## BaSr2PbCl8 (Pmmm, No. 47)
r2SCAN+rVV10 results
mean Bader atomic volume of barium: 25.7 Å^3
mean Bader atomic volume of strontium: 18.8 Å^3
mean Bader atomic volume of lead: 23.6 Å^3
mean Bader atomic volume of chlorine: 31.4 Å^3

## Sc2PdSi3 (Cm, No. 8)
DFT-r2SCAN results
mean Bader atomic volume of scandium: 11.0 Å^3
mean Bader atomic volume of palladium: 20.6 Å^3
mean Bader atomic volume of silicon: 18.3 Å^3

## C34H42Si4 (P-1, No. 2)
r2SCAN+rVV10 results
mean Bader atomic volume of silicon: 4.4 Å^3
mean Bader atomic volume of carbon: 13.5 Å^3
mean Bader atomic volume of hydrogen: 7.3 Å^3

## CuTeSe4 (P2/c)
r2SCAN+rVV10 results
mean Bader atomic volume of copper: 14.9 Å^3
mean Bader atomic volume of tellurium: 30.1 Å^3
mean Bader atomic volume of selenium: 26.7 Å^3

## SrCoPuO6 (P-31c, No. 163)
r2SCAN+U results
mean Bader atomic volume of strontium: 17.6 Å^3
mean Bader atomic volume of cobalt: 7.2 Å^3
mean Bader atomic volume of plutonium: 13.1 Å^3
mean Bader atomic volume of oxygen: 14.5 Å^3

## SrCaCo (C2/m, No. 12)
r2SCAN+rVV10 results
mean Bader atomic volume of strontium: 32.9 Å^3
mean Bader atomic volume of calcium: 29.2 Å^3
mean Bader atomic volume of cobalt: 39.7 Å^3

## Zr5VFe4 (P4/mmm, No. 123)
DFT-r2SCAN results
mean Bader atomic volume of zirconium: 15.1 Å^3
mean Bader atomic volume of vanadium: 18.9 Å^3
mean Bader atomic volume of iron: 18.5 Å^3

## V10Ga6C (P-31m)
DFT-r2SCAN results
mean Bader atomic volume of vanadium: 11.2 Å^3
mean Bader atomic volume of gallium: 17.0 Å^3
mean Bader atomic volume of carbon: 11.5 Å^3

## La2Zr2O7 (C2/m)
DFT-r2SCAN results
mean Bader atomic volume of lanthanum: 20.3 Å^3
mean Bader atomic volume of zirconium: 12.2 Å^3
mean Bader atomic volume of oxygen: 19.3 Å^3

## Ca3Ag8Ga3 (Immm)
DFT-r2SCAN results
mean Bader atomic volume of calcium: 14.7 Å^3
mean Bader atomic volume of silver: 23.7 Å^3
mean Bader atomic volume of gallium: 19.4 Å^3

## TiPd2Zn (I4/mmm)
DFT-r2SCAN results
mean Bader atomic volume of titanium: 9.8 Å^3
mean Bader atomic volume of palladium: 17.9 Å^3
mean Bader atomic volume of zinc: 12.6 Å^3

## Ba2BiSbS5 (Cmc21, No. 36)
r2SCAN+rVV10 results
mean Bader atomic volume of barium: 26.7 Å^3
mean Bader atomic volume of bismuth: 22.8 Å^3
mean Bader atomic volume of antimony: 23.4 Å^3
mean Bader atomic volume of sulfur: 30.3 Å^3